{"compound": "O vacancy decorated with 2 H atoms near the amorphous Al₂O₃/amorphous InGaZnO₄ interface", "system": "at a depth of 2.5 Å in amorphous InGaZnO₄ from interface 2", "method": "r2SCAN", "remark": "one site in one model; a nearby site is lower; a lower state of another sort isn't counted; a lower structure may be missing; the passivant doesn't stay bonded at the defect; includes a wider rearrangement of the stack; an unsure charge correction; not checked against measurements", "binding energy of 2 H relative to free atoms (positive = bound), with the Fermi level at the valence band maximum of amorphous InGaZnO₄ [eV]": 8.82, "total energy gain from adding 2 free H atoms, with the Fermi level in the middle of the gap of amorphous InGaZnO₄ [eV]": 7.31}
{"compound": "O-vacancy defect with 2 added H near the interface of amorphous SiO₂ on amorphous InGaZnO₄, model 2", "system": "at a depth of 1.2 Å in amorphous InGaZnO₄ from interface 1", "method": "HSE06", "remark": "one site in one model; the defect moves or rebonds away from this site; a nearby site is lower; a lower structure may be missing; the passivant doesn't stay bonded at the defect; includes a wider rearrangement of the stack; not checked against measurements", "energy released on binding 2 free H atoms at constant charge +2 [eV]": 4.40}